{"formula": "Y₃AgC", "sg": "Pm-3m", "xc": "r2SCAN meta-GGA", "magnetization [T]": 0.17, "P(E_F) [%]": 0.0}
{"formula": "Ce₃FeInS₇", "sg": "P6₃", "xc": "r2SCAN meta-GGA", "average Ce Bader charge [e]": 1.92, "average Fe Bader charge [e]": 1.07, "average In Bader charge [e]": 1.33, "average S Bader charge [e]": -1.16}
{"formula": "Ag₂HgIBr₃", "sg": "Cm", "xc": "r2SCAN+rVV10", "4d-projected electron count per Ag site in the occupied bands": 9.9, "DOS-weighted average of E − E_VBM over occupied Ag 4d states [eV]": -2.62, "5d-projected electron count per Hg site in the occupied bands": 10, "DOS-weighted average of E − E_VBM over occupied Hg 5d states [eV]": -6.56, "5p-projected electron count per I site in the occupied bands": 5.3, "DOS-weighted average of E − E_VBM over occupied I 5p states [eV]": -2.34}
{"formula": "ZrTaC₂", "sg": "R-3m", "xc": "r2SCAN meta-GGA", "Zr 4d PDOS at E_F (states/eV/Zr atom)": 0.30, "Ta 5d PDOS at E_F (states/eV/Ta atom)": 0.44, "C 2p PDOS at E_F (states/eV/C atom)": 0.15}
{"formula": "Li₂Ba₂ThS₅", "sg": "C2/m", "xc": "r2SCAN+rVV10", "hydrostatic pressure coefficient of the energy gap [meV/GPa]": -63.5, "calculated volumetric deformation potential of the energy gap [eV]": 2.74, "calculated hydrostatic deformation potential of the lowest direct gap (dE/d ln V) [eV]": 2.95, "inverse volume compressibility [GPa]": 43.1}
{"formula": "Y₂Ir₅InSi₂", "sg": "P4/mbm", "xc": "r2SCAN meta-GGA", "interband part of Im ε(ω) at a photon energy of 0.5 eV": 45, "interband part of Im ε(ω) at a photon energy of 0.75 eV": 38, "interband part of Im ε(ω) at a photon energy of 1 eV": 28, "interband part of Im ε(ω) at a photon energy of 1.25 eV": 20, "interband part of Im ε(ω) at a photon energy of 1.5 eV": 18, "interband part of Im ε(ω) at a photon energy of 2 eV": 14}
{"formula": "EuCuScSe2S", "sg": "Cmcm", "xc": "r2SCAN meta-GGA", "local magnetic moment on Eu [μ_B]": 6.83, "local magnetic moment on Sc [μ_B]": 0.03}
{"formula": "Th₅Sn₄", "sg": "P6₃/mcm", "xc": "r2SCAN meta-GGA", "interband part of Im ε(ω) at a photon energy of 3 eV": 14, "interband part of Im ε(ω) at a photon energy of 5 eV": 9.0}
{"formula": "CaLa₂Rh₄As₃", "sg": "P-4m2", "xc": "r2SCAN meta-GGA", "absorption cross section per unit volume of a small sphere in water from 400 to 700 nm [μm²/μm³]": 11, "absorption cross section per unit volume of a small sphere in water from 700 to 1350 nm [μm²/μm³]": 4.4}
{"formula": "CaMgSnO4", "sg": "Imma", "xc": "r2SCAN shifted to the HSE06 gap", "refractive index along the a axis at 589 nm": 1.79, "index of refraction for b-polarized light (589 nm)": 1.85, "n (E ∥ c, λ = 589 nm)": 1.84}
{"formula": "Ba2CaAu3Sn4", "sg": "P-4m2", "xc": "r2SCAN meta-GGA", "formation energy per atom [eV/atom]": -0.6}
{"formula": "La₅RhSn₂", "sg": "Pbam", "xc": "r2SCAN meta-GGA", "formation energy per atom [eV/atom]": -0.8}
{"formula": "Sc₂FeRu₃", "sg": "R-3m", "xc": "r2SCAN meta-GGA", "total magnetic moment per atom [μ_B/atom]": 0.4}
{"formula": "ScZrIrPt", "sg": "F-43m", "xc": "r2SCAN meta-GGA", "Fermi-level DOS including spin-orbit effects [per eV per atom]": 0.69, "cohesion energy calculated with SO coupling [eV/atom]": 6.32}
{"formula": "K2NaInBr6", "sg": "P21/c", "xc": "r2SCAN+rVV10", "DOS-weighted average of E − E_VBM over occupied Br 4p states [eV]": -0.90}
{"formula": "InW₄Se₈", "sg": "F-43m", "xc": "r2SCAN shifted to the HSE06 gap", "static refractive index n(0)": 3.37, "optical permittivity ε_opt": 11.4, "RI at 589 nm": 3.94, "direct absorption edge (α = 1 μm⁻¹) [eV]": 1.09, "calculated absorption threshold measured from the band-gap energy [eV]": 0.18, "direct absorption edge (α = 10 μm⁻¹) [eV]": 2.03}